First-principles data

tellurobismuthite (Bi2Te3), substitutional Sb impurity at the Te site, 6c site, 3 Bi and 2 Te neighbors at an average distance of 3.36 Å by r2SCAN+rVV10 => Bader charge on Sb for defect charge state q = +1 0.05 e, Bader charge on Sb for defect charge state q = -1 -0.16 e
triclinic Ge4Se3S in P-1, #2, substitutional Sb impurity at the Se site, alloy with ordered site occupancy, 2i crystallographic site with 3 adjacent germanium atoms, 2.57 Å away on average by r2SCAN+rVV10 => Bader charge on Sb for defect charge state q = 0 -0.13 e, Bader charge on Sb for defect charge state q = -1 -0.24 e
cubic Zn4SeS3 in P-43m, #215, substitutional Sb impurity at the S site, ordered alloy by r2SCAN meta-GGA (remark: this charge state isn't settled) => Bader charge on Sb for defect charge state q = +5 1.22 e, Bader charge on Sb for defect charge state q = +2 0.07 e, Bader charge on Sb for defect charge state q = +1 -0.16 e, Bader charge on Sb for defect charge state q = -1 -0.56 e